[r²SCAN+rVV10] monoclinic (P21/c) HfO2 with Ti on 6.25% of the cation sites, clamped to the polar phase's (001) plane at +2% biaxial strain, in its own lowest orientation, one quasi-random Hf30Ti2O64 cell: mean Born charge of titanium = 5.09 e, mean Born charge of hafnium = 5.16 e, mean Born charge of oxygen = -2.58 e
[r²SCAN+rVV10] tetragonal Hf0.5Zr0.5O2:Ti (P42/nmc, Ti at 6.25% of cations), Hf15Zr15Ti2O64 SQS supercell, one configuration, matched to the polar phase's (001) plane at -3% biaxial strain, own lowest-energy orientation (remark: the tetragonal cell is distorted, and is tetragonal only on average): mean Born charge of titanium = 5.13 e, mean Born charge of hafnium = 5.31 e, mean Born charge of zirconium = 5.39 e, mean Born charge of oxygen = -2.67 e